DFT results

wurtzite CdSe, point defect Er_Cd, Δμi = 0 for all elements, relative to the elemental phases by r²SCAN+rVV10 with HSE06 band edges (remark: the guest's 4f shell is frozen; not checked against measurements) -> defect formation energy with EF halfway between the VBM and CBM -2.92 eV, thermodynamically stable charge state at EF = E_VBM + Eg/2 1 e
MgZnSe2 in P-4m2, Pt on Mg's site, an ordered alloy, with the pure elements as reservoirs by rev-vdW-DF2 with HSE06 band edges (remark: not checked against measurements) -> defect formation energy with EF halfway between the VBM and CBM 4.08 eV, thermodynamically stable charge state at EF = E_VBM + Eg/2 0.00 e
cubic ordered In0.25Al0.75P in P-43m, #215, point defect La_In, ordered structure, atoms exchanged with the bulk elements by r²SCAN with HSE06 band edges (remark: not checked against measurements) -> defect formation energy with EF halfway between the VBM and CBM -0.23 eV, thermodynamically stable charge state at EF = E_VBM + Eg/2 0.00 e
rhombohedral YOF in R-3m, interstitial Cr, with the pure elements as reservoirs by rev-vdW-DF2 with HSE06 band edges (remark: a lower state may be missing; not checked against measurements) -> defect formation energy with EF halfway between the VBM and CBM 3.89 eV, thermodynamically stable charge state at EF = E_VBM + Eg/2 2 e
Aurivillius-phase Ta2Bi2SrO9 in Cmc21, #36, point defect Ba_Bi, Δμi = 0 for all elements, relative to the elemental phases by hybrid DFT (HSE06) (remark: not checked against measurements) -> defect formation energy with EF halfway between the VBM and CBM -3.52 eV, thermodynamically stable charge state at EF = E_VBM + Eg/2 -1 e, defect formation energy ΔHD,q (q = +3, EF = EV) -5.77 eV, defect formation energy ΔHD,q (q = +2, EF = EV) -4.86 eV, defect formation energy ΔHD,q (q = -1, EF = EV) -1.65 eV
galena (PbS) in Fm-3m, interstitial Si, with the pure elements as reservoirs by hybrid DFT (HSE06) (remark: a lower state may be missing; not checked against measurements) -> defect formation energy with EF halfway between the VBM and CBM 1.03 eV, thermodynamically stable charge state at EF = E_VBM + Eg/2 4 e, defect formation energy ΔHD,q (q = +4, EF = EV) -0.58 eV, defect formation energy ΔHD,q (q = +2, EF = EV) 0.68 eV
cubic ordered AlSb0.75As0.25 in P-43m, #215, point defect Ba_Al, ordered structure, atoms exchanged with the bulk elements by rev-vdW-DF2 with HSE06 band edges (remark: not converged with the cell's size; not checked against measurements) -> defect formation energy with EF halfway between the VBM and CBM 0.87 eV, thermodynamically stable charge state at EF = E_VBM + Eg/2 -1 e
Ga7AlAs8 in F-43m, Zn on Ga's site, an ordered alloy, on the 24g site with 4 As neighbours at a mean 2.46 Å, with the pure elements as reservoirs by hybrid DFT (HSE06) (remark: not checked against measurements) -> defect formation energy with EF halfway between the VBM and CBM 0.38 eV, thermodynamically stable charge state at EF = E_VBM + Eg/2 -1 e, defect formation energy ΔHD,q (q = -1, EF = EV) 1.13 eV
cubic ordered ZnSe0.25S0.75 in P-43m, #215, vanadium at the zinc position, ordered structure, atoms exchanged with the bulk elements by r²SCAN with HSE06 band edges (remark: not checked against measurements) -> defect formation energy with EF halfway between the VBM and CBM 0.39 eV, thermodynamically stable charge state at EF = E_VBM + Eg/2 1 e
monoclinic ordered Sc0.125Al0.875N in Cm, #8, point defect Li_Sc, ordered structure, atoms exchanged with the bulk elements by r²SCAN with HSE06 band edges (remark: not checked against measurements) -> defect formation energy with EF halfway between the VBM and CBM 4.24 eV, thermodynamically stable charge state at EF = E_VBM + Eg/2 -2 e
monoclinic ordered In0.125Al0.875N in Cm, #8, point defect Pb_Al, ordered-alloy cell, site 2a, N coordination number 4, mean distance to these N atoms 1.91 Å, with elemental reference states as the atomic chemical potentials by r²SCAN with HSE06 band edges (remark: not checked against measurements) -> defect formation energy with EF halfway between the VBM and CBM 5.74 eV, thermodynamically stable charge state at EF = E_VBM + Eg/2 1 e
cubic ordered AlSb0.125As0.875 in F-43m, #216, point defect C_As, ordered alloy, site 24g, 4 × Al at ⟨d⟩ = 2.47 Å, μi = μi(elemental) for every species by r²SCAN with HSE06 band edges (remark: not checked against measurements) -> defect formation energy with EF halfway between the VBM and CBM 2.12 eV, thermodynamically stable charge state at EF = E_VBM + Eg/2 -1 e
orthorhombic YF3 in Pnma, Ca on Y's site, with the pure elements as reservoirs by rev-vdW-DF2 with HSE06 band edges (remark: not checked against measurements) -> defect formation energy with EF halfway between the VBM and CBM 2.04 eV, thermodynamically stable charge state at EF = E_VBM + Eg/2 -1 e
3R-MoS2 in R3m, interstitial Pd, with the pure elements as reservoirs by hybrid DFT (HSE06) (remark: a lower state may be missing; a hybrid suits this metal reservoir poorly; not checked against measurements) -> defect formation energy with EF halfway between the VBM and CBM 1.18 eV, thermodynamically stable charge state at EF = E_VBM + Eg/2 0.00 e, defect formation energy ΔHD,q (q = 0, EF = EV) 1.18 eV
tetragonal ordered In0.5Al0.5P in P-4m2, #115, point defect Cr_In, Δμi = 0 for all elements, relative to the elemental phases by r²SCAN with HSE06 band edges (remark: not checked against measurements) -> defect formation energy with EF halfway between the VBM and CBM 1.10 eV, thermodynamically stable charge state at EF = E_VBM + Eg/2 0.00 e
monoclinic Al7BN8 in Cm, #8, point defect Sc_Al, ordered alloy, Wyckoff position 4b coordinated by 4 N atoms at 1.90 Å on average, using elemental reservoirs by hybrid DFT (HSE06) (remark: a hybrid suits this metal reservoir poorly; not checked against measurements) -> defect formation energy with EF halfway between the VBM and CBM 0.01 eV, thermodynamically stable charge state at EF = E_VBM + Eg/2 0.00 e, defect formation energy ΔHD,q (q = +2, EF = EV) -1.36 eV, defect formation energy ΔHD,q (q = 0, EF = EV) 0.01 eV, defect formation energy ΔHD,q (q = -1, EF = EV) 4.45 eV, defect formation energy ΔHD,q (q = -2, EF = EV) 9.15 eV